DFT results

1. Ba2Ni2Sn3Sb (Pmma, No. 51): r²SCAN bulk modulus B0 58 GPa
2. BaCo3N2 (P-3m1, No. 164): r²SCAN energy lowering from the most stable collinear to a non-collinear spin structure 0.0 meV per magnetic atom, energy lowering due to spin noncollinearity with the structure frozen 0.0 meV per magnetic atom, E(lowest coplanar or collinear) − E(noncoplanar) 0.0 meV per magnetic atom, energy gain of the lowest magnetic state found (collinear or noncollinear) over the trial's own order 0.0 meV per magnetic atom, net magnetisation per magnetic atom with non-collinear spins allowed 0.00 Bohr magnetons, magnetization allowing for noncollinear spins 0.00 T
3. MgZn3Se4 (P-43m): r2SCAN+rVV10 E_f -0.97 eV atom⁻¹
4. CaRhPdSi (Cmcm), interstitial He: r²SCAN interstitial helium binding energy -1.51 eV, excess volume of the cell with one added He atom over the pristine cell 5.2 Å3, change in the cell's net magnetic moment due to a single helium interstitial 0.00 Bohr magnetons
5. spinel zinc orthosilicate: r²SCAN calculated band-gap energy 3.34 eV; vs measured: Zn2SiO4 (willemite, R-3): band gap 5.4 eV
6. M'-type yttrium orthotantalate: r²SCAN bulk modulus B0 157 GPa
7. AgCu15InB15S32 (P-4, No. 81): B3LYP E_f -0.42 eV atom⁻¹
8. LuPtAs (P-6m2, No. 187): r²SCAN G 29 GPa, Young modulus 80 GPa
9. ScTaN(001) (P4/nmm, No. 129), slab: large: RPBE E_ads(O) from RPBE 0.92 eV
10. KPt5 (P6/mmm), (10-10) surface: r²SCAN E_vac − EF 3.23 eV
11. Eu3GaO (Imma, No. 74): r²SCAN maximum local magnetic moment 6.66 Bohr magnetons, μ0M 0.00 T, unsigned degree of spin polarisation at EF 0.00 %, lowest energy among non-FM spin configurations, referenced to FM -21 meV per magnetic atom
12. Y3C4I2 (Cmc2_1, No. 36): rev-vdW-DF2 E_f -0.71 eV atom⁻¹